Calculated properties

delafossite ScCuO2 (space group R-3m), neutral Cu vacancy, 28-atom cell | DFT-PBEsol | avg. 1NN radial relaxation around the defect (+ outward, − inward): 0.031 angstrom | largest host-atom relaxation distance: 0.145 angstrom
AlSb (space group P1), neutral Al-on-Sb antisite (site 1 of 5), 30-atom cell | DFT-PBEsol | avg. 1NN radial relaxation around the defect (+ outward, − inward): -0.115 angstrom | largest host-atom relaxation distance: 0.269 angstrom
In2Ga3AlSb6 (space group P3m1), neutral indium vacancy (V_In) (site 1 of 2), 36 atoms per supercell | DFT-PBE | avg. 1NN radial relaxation around the defect (+ outward, − inward): -0.489 angstrom | largest host-atom relaxation distance: 0.554 angstrom
InGaAlAs3 (space group Cm), neutral arsenic vacancy (V_As) (next to 2 Al, 1 Ga and 1 In), 36 atoms per supercell | DFT-PBE | avg. 1NN radial relaxation around the defect (+ outward, − inward): -0.174 angstrom | largest host-atom relaxation distance: 0.763 angstrom
Ga6P2As3Sb (space group P3m1), neutral antisite arsenic on the phosphorus sublattice (As_P) (site 1 of 2), 36 atoms per supercell | DFT-PBEsol | avg. 1NN radial relaxation around the defect (+ outward, − inward): 0.068 angstrom | largest host-atom relaxation distance: 0.070 angstrom
NbWS2Se2 (space group P-6m2), neutral niobium vacancy (V_Nb), 24 atoms per supercell | PBE+D3(BJ) | avg. 1NN radial relaxation around the defect (+ outward, − inward): -0.017 angstrom | largest host-atom relaxation distance: 0.054 angstrom
cubic barium zirconate (space group Pm-3m), neutral oxygen vacancy (V_O), 40 atoms per supercell | DFT-PBE | avg. 1NN radial relaxation around the defect (+ outward, − inward): 0.042 angstrom | largest host-atom relaxation distance: 0.051 angstrom
K3CO3F (space group R-3c), neutral fluorine vacancy (V_F), 32 atoms per supercell | DFT-PBE | avg. 1NN radial relaxation around the defect (+ outward, − inward): 0.058 angstrom | largest host-atom relaxation distance: 0.062 angstrom